Calculations on ZrHfO4 (P-4m2) (+1% biaxial strain in the (001) plane) with GW (G0W0@PBE) yield a calculated smallest direct gap of 5.763 eV.
Calculations on HgTaO3 (Pm-3m, #221) with SevenNet-0 (machine-learned potential) (remark: without LO-TO splitting) yield a highest optical phonon frequency at Γ of 431 cm⁻¹.
With r2SCAN+rVV10, we obtain for Pb3ZrSn2O9 (Pmm2, #25) a calculated smallest direct gap of 2.834 eV.
With MACE-MPA-0 (machine-learned potential), we obtain for IrPt2TiSi4 (Pm, #6) a ΔHf of -0.66 eV per atom.
With GW (G0W0@PBE), we obtain for GeSi5 (P3m1) (+1.5% biaxial strain in the (0001) plane) a calculated smallest direct gap of 1.611 eV.
With PBE, we obtain for InNaO (P4222) a ΔHf of -0.76 eV per atom.
With r2SCAN, we obtain for Ge3SiO8 (Cmmm, #65) (under biaxial strain of +1.5% in the (001) plane) a me* of 0.30 m₀.
With PBEsol, we obtain for a freestanding sheet of CdS a valence band maximum below the vacuum level of 5.23 eV.